harmonic transition-state theory on RPBE//rev-vdW-DF2 predicts that the reaction MoHCp(CO)3* → MoH(CO)3* + (Cp)* on Mo(110) precovered with 11.4 O per nm² (1.75 nm² cell) (remark: the layer has a lower arrangement that the search missed; the barrier may be far too high, as the path may not begin at the reactant's lowest pose; the layer rearranges into a higher form than its reference, and a lower one may exist; DFT didn't follow the whole path; may be too fast, as any rise to the separated fragments isn't counted) has a base-10 logarithm of the reaction probability per incident gas molecule at 300 °C, if not blocked by the layer of -43.7. harmonic transition-state theory on r2SCAN+rVV10//rev-vdW-DF2 gives the reaction Co(CH2CHCH2)(CO)3* → Co(CO)3* + CH2CHCH2* on Co/Si-terminated CoSi(100) precovered with 14.1 Si per nm² (1.56 nm² cell) (remark: the same calculation in rev-vdW-DF2 missed its lab check on clean surfaces' barriers; the barrier may be far too high, as the path may not begin at the reactant's lowest pose; the surface itself rearranges; the energy of spin polarization is rev-vdW-DF2's; DFT didn't follow the whole path; the slab's lower magnetic state isn't used; may be too fast, as any rise to the separated fragments isn't counted) a reactive sticking coefficient at 300 °C (log10) of -7.1. harmonic transition-state theory on RPBE//rev-vdW-DF2 gives the reaction Ir(acac)3* → Ir(CH3C(O)CC(CH3)O)(acac)2* + H* on Ir(111) precovered with 3.7 CO per nm² (1.61 nm² cell, acac: acetylacetonate) (remark: any barrier to entering the layer is left out; may be too fast, as any rise to the separated fragments isn't counted) a base-10 logarithm of the reaction probability per incident gas molecule at 300 °C, if not blocked by the layer of -39.3. harmonic transition-state theory on RPBE//rev-vdW-DF2 gives the MoF5* → MoF4* + F* elementary reaction on Si-terminated Mo3Si ((110) facet) with an F precoverage of 14.8 per nm² (slab area 1.35 × 10⁻¹⁴ cm² per cell) (remark: the layer has a lower arrangement that the search missed; the surface itself rearranges; the layer rearranges into a higher form than its reference, and a lower one may exist; may include a further rebuilding of the surface; only an estimate, as no saddle converged; may be too fast, as any rise to the separated fragments isn't counted) a base-10 logarithm of the reaction probability per incident gas molecule at 300 °C, if not blocked by the layer of -30.4. harmonic transition-state theory on RPBE//rev-vdW-DF2 predicts that the reaction Rh(hfac)(CO)2* → Rh(CO)2* + hfac* on Rh(211) precovered with 5.6 NH per nm² (1.78 nm² cell, hfac: hexafluoroacetylacetonate) (remark: a lower path may have been missed; may be too fast, as any rise to the separated fragments isn't counted; DFT didn't follow the whole path) has a base-10 logarithm of the reaction probability per incident gas molecule at 300 °C, if not blocked by the layer of -9.8. harmonic transition-state theory on optB88-vdW//rev-vdW-DF2 predicts that the reaction CuI* → Cu* + I* on Al-terminated θ-CuAl2(001) precovered with 6.2 C2H5 per nm² (1.46 nm² cell) (remark: the same calculation in rev-vdW-DF2 missed its lab check on clean surfaces' barriers; the layer has a lower arrangement that the search missed; the barrier may be too high, as the path starts above the reactants' lowest state; the saddle has no imaginary mode on a rigid slab; the surface itself rearranges) has a base-10 logarithm of the reaction probability per incident gas molecule at 300 °C, if not blocked by the layer of 0.0. harmonic transition-state theory on RPBE//rev-vdW-DF2 predicts that the reaction CH3CH(CH3)OH* → CH3C(CH3)OH* + H* on Ru(0001) precovered with 2.0 CH2CHCHCH2 per nm² (1.02 nm² cell) (remark: any barrier to entering the layer is left out; may be too fast, as any rise to the separated fragments isn't counted) has a base-10 logarithm of the reaction probability per incident gas molecule at 300 °C, if not blocked by the layer of -17.8. harmonic transition-state theory on optB88-vdW//rev-vdW-DF2 gives the dissociation of adsorbed Si3H8 into adsorbed SiH3SiH2 and SiH3 on the Ni/Si-terminated NiSi(111) surface bearing 8.6 CO per nm² (slab area 1.16 × 10⁻¹⁴ cm² per cell) (remark: the same calculation in rev-vdW-DF2 missed its lab check on clean surfaces' barriers; the barrier may be too high, as the path starts above the reactants' lowest state; the surface itself rearranges; the layer rearranges into a higher form than its reference, and a lower one may exist) a base-10 logarithm of the reaction probability per incident gas molecule at 300 °C, if not blocked by the layer of -30.3. harmonic transition-state theory on r2SCAN+rVV10//rev-vdW-DF2 gives the fragmentation of surface-bound Rh(CH2CHCH2)(CO)2 into surface-bound Rh(CH2CHCH2)(CO) and CO on RhAl(110) with Al/Rh termination and a pre-existing Rh adlayer of 15.8 atoms nm⁻² (slab area 1.01 × 10⁻¹⁴ cm² per cell) (remark: the same calculation in rev-vdW-DF2 missed its lab check on clean surfaces' barriers; may be too fast, as any rise to the separated fragments isn't counted) a reactive sticking coefficient at 300 °C (log10) of 0.0. harmonic transition-state theory on rev-vdW-DF2 gives the reaction Ti(CH3)2Cp2* → Ti(CH3)2(Cp)* + (Cp)* on Si-terminated C54-TiSi2(111) precovered with 8.8 Si per nm² (slab area 1.82 × 10⁻¹⁴ cm² per cell) (remark: this method missed its lab check on clean surfaces' barriers; the search may have missed a lower arrangement of the layer; may be too fast, as any rise to the separated fragments isn't counted) a reactive sticking coefficient at 300 °C (log10) of -9.8. harmonic transition-state theory on RPBE//rev-vdW-DF2 predicts that the reaction Al(CH3CH(CH2)CH3)3* → Al(CH3CH(CH2)CH3)2* + CH3CH(CH2)CH3* on Al-terminated RuAl(100) precovered with 6.2 CO per nm² (1.61 nm² cell) (remark: the barrier may be far too high, as the path may not begin at the reactant's lowest pose; the layer rearranges into a higher form than its reference, and a lower one may exist; any barrier to entering the layer is left out; only an estimate, as no saddle converged; may be too fast, as any rise to the separated fragments isn't counted) has a base-10 logarithm of the reaction probability per incident gas molecule at 300 °C, if not blocked by the layer of -32.7. harmonic transition-state theory on RPBE//rev-vdW-DF2 predicts that the reaction Ir(C2H4)2(Cp)* → Ir(cyclo[CCHCHCHCH])(C2H4)2* + H* on Si-terminated IrSi(011) (axes b < a < c) (remark: the barrier may be far too high, as the path may not begin at the reactant's lowest pose) has a reactive sticking coefficient at 300 °C (log10) of -16.1.